Calculated properties

According to ωB97M-V/SMD//B3LYP-D4 with no outer waters, aqueous-phase [Zr(NH3)(OH)2(H2O)5]2+ (singlet complex with a dodecahedral structure) has a Zr partial atomic charge (IAO) of 1.75 e, an intrinsic atomic orbital charge on the ammonia ligand of 0.25 e, a ⟨q_IAO⟩ of the OH ligands of -0.45 e, an average intrinsic atomic orbital (IAO) charge per coordinated water molecule of 0.18 e and an IAO charge on the most positive H of 0.444 e.
At the ωB97M-V/SMD//B3LYP-D4 with no outer waters level, [ZrCl6]²⁻(aq) (oct., spin mult. 1) shows a Zr partial atomic charge (IAO) of 1.14 e and an average IAO charge per Cl ligand of -0.52 e.